Computed values

tetragonal Ba4 Ca1 Zn1(110) slab (P4/mmm), 8.7-Å-thick slab by HSE06 (remark: doubtful: it includes the strain energy of another functional's geometry) => surface energy γ 0.32 J/m²
D019 Ti3Sn (P63/mmc), (0001) surface, 7.0 Å film by r2SCAN => surface energy γ 1.76 J/m²
rhombohedral Ba1 Ga1 Ni1 Pd1(11-20) slab (R3m), 6.4-Å-thick slab by r2SCAN => surface energy γ 0.93 J/m²
hexagonal Cr1 Rh5(10-10) slab (P-62m), 4.0-Å-thick slab by PBEsol => surface energy γ 3.00 J/m²
monoclinic Au1 In1 Pd4(100) slab (C2/m), 12.6-Å-thick slab by PET-MAD-S 1.6 (machine-learned potential) => surface energy γ 1.60 J/m²
rhombohedral F6 Mo1 V1(10-10) slab (R-3), 7.4-Å-thick slab by PET-OMat-S (machine-learned potential) => surface energy γ 0.84 J/m²
MoNi2Si2 (P4/mbm), (100) surface, 10.1 Å film by HSE06 (remark: doubtful: it includes the strain energy of another functional's geometry) => surface energy γ 2.61 J/m²
K5H3F2 (C2/m), (010) surface, 5.8 Å film by MS1 (remark: doubtful: it includes the strain energy of another functional's geometry) => surface energy γ 0.37 J/m²
monoclinic Au4 Cu3 In1 Sn4(100) slab (C2/m), 19.9-Å-thick slab by r2SCAN+SOC (remark: doubtful: it includes the strain energy of another functional's geometry) => surface energy γ 0.65 J/m²
hexagonal Co5 Ir1(10-10) slab (P-62m), 15.1-Å-thick slab by r2SCAN => surface energy γ 2.30 J/m²
tetragonal Al1 In2 Te4(101) slab (I-42m), 17.0-Å-thick slab by TM (remark: doubtful: it includes the strain energy of another functional's geometry) => surface energy γ 0.32 J/m²
rhombohedral Cu2 Ir1 Sc4 Zn1(10-10) slab (R-3m), 5.3-Å-thick slab by r2SCAN+D3(BJ)-ATM => surface energy γ 1.83 J/m²
monoclinic Au9 Mg2(001) slab (C2/m), 18.7-Å-thick slab by EAM (force field) => surface energy γ 1.28 J/m²
SrCoTeO5 (C2/c), (010) surface, 9.4 Å film by SevenNet-l3i5 (machine-learned potential) => surface energy γ 1.39 J/m²
rhombohedral Cd2 S3 Te1 Zn2(11-20) slab (R3m), 10.1-Å-thick slab by GAM (remark: doubtful: it includes the strain energy of another functional's geometry) => surface energy γ 0.07 J/m²
NiAs-type NbS(10-10) slab, 16.9-Å-thick slab by r2SCAN => surface energy γ 0.85 J/m²
rhombohedral Au1 Bi6 Pd3 Sb2(0001) slab (R-3), 11.9-Å-thick slab by MS-B86bl (remark: doubtful: it includes the strain energy of another functional's geometry) => surface energy γ 0.72 J/m²
tetragonal F1 Nd1 S1(001) slab (P4/nmm), 13.6-Å-thick slab by SevenNet-l3i5 (machine-learned potential) => surface energy γ 0.50 J/m²
trigonal C3 Nb1 Ti2(10-10) slab (P-3m1), 5.3-Å-thick slab by rev-vdW-DF2 (remark: doubtful: it includes the strain energy of another functional's geometry) => surface energy γ 3.96 J/m²
hexagonal Cu1 Mg3 Y3 Zn2(10-10) slab (P-62m), 6.4-Å-thick slab by r2SCAN+SOC (remark: doubtful: it includes the strain energy of another functional's geometry) => surface energy γ 1.29 J/m²
monoclinic Ba1 O4 W1(001) slab (P2_1/m), 7.3-Å-thick slab by SOGGA (remark: doubtful: it includes the strain energy of another functional's geometry) => surface energy γ 0.38 J/m²
orthorhombic B1 Ru1(010) slab (Immm), 12.3-Å-thick slab by PET-OMAD-S (machine-learned potential) => surface energy γ 3.40 J/m²
ZrTi2Nb2N5 (I4mm), (110) surface, 8.7 Å film by HSE06 (remark: doubtful: it includes the strain energy of another functional's geometry) => surface energy γ 1.27 J/m²
MgYSc4 (P4/mmm), (110) surface, 9.4 Å film by PET-OMat-S (machine-learned potential) => surface energy γ 0.93 J/m²